Computed values

| compound | space group | system | functional | result |
|---|---|---|---|---|
| BaPdAs2 | #63 | - | r2SCAN meta-GGA | net spin moment 0.00 μB/atom |
| Bi4Fe3ScO12 | #5 | gap: HSE06, wavelength: 248, period: 100, width: 30, height: 150 | r²SCAN with the gap of HSE06, with independent particles | film n at 248 nm 2.99; k (film, λ = 248 nm) 0.69 |
| Y2SbSe | #166 | - | r2SCAN meta-GGA | volume per atom 26.9 Å³ per atom |
| Li2SiS3 | #36 | temperature: 300, mass of: Li, mass: 63.5 | Boltzmann equation in the hybrid HSE06, with Li's mass set to 63.5 | proportion of lattice thermal conductivity due to interband phonon tunnelling at room temperature (Boltzmann transport, HSE06, modified mass for one element) 5.32 %; proportion of heat-carrying phonon scattering due to 4-phonon interactions at room temperature (Peierls-Boltzmann equation, HSE06 hybrid functional, one element assigned a different mass) 15.7 %; κL-weighted median phonon MFP at room temperature (HSE06 BTE, one element's atomic mass modified) 78.1 nm; a-axis phonon thermal conductivity κph at room temperature from HSE06 Boltzmann transport with one element's mass artificially changed 2.29 W m-1 K-1; κL along b at room temperature (BTE, HSE06, one element's mass modified) 2.65 W m-1 K-1; HSE06 phonon thermal conductivity in the c direction at room temperature from the Boltzmann transport equation with the mass of one atomic species changed 3.33 W m-1 K-1 |
| Bi2Mg4O9 | #165 | - | HSE06 hybrid DFT | κL along the highest-κL direction (BTE, HSE06, 300 K) 8.28 W m-1 K-1 |
| Cu8Al | #139 | - | r2SCAN meta-GGA | theoretical bandgap energy 0.00 eV |
| SmIrSb | #62 | (210) face | r²SCAN+rVV10 | E_surf 1.39 J/m^2 |
| Ga2Se5 | #12 | - | HSE06 with independent particles | ion-clamped IPA dielectric constant computed on HSE06 bands 8.33; optical absorption coefficient at 248 nm (HSE06 bands) 82.38 per μm |